Simulation summary

r2SCAN+rVV10 run on Hf2S8SnZr in C2/m, monoclinic (remark: doubtful: the gap is so narrow that the bands may be inverted) finished: conduction-band effective mass = 0.23 m0
SevenNet-0 (machine-learned potential) run on CHf2O in P4/nmm, tetragonal finished: lowest Γ-point phonon frequency excluding acoustic modes (imaginary reported as negative) = 69.19 cm⁻¹
HSE06 hybrid DFT run on AgAl4Si in R-3m, rhombohedral finished: calculated energy gap = 0.00 eV
DFT (PBEsol) run on GeIn2S in R-3m, rhombohedral finished: average volume per atom = 22.1 Å3/atom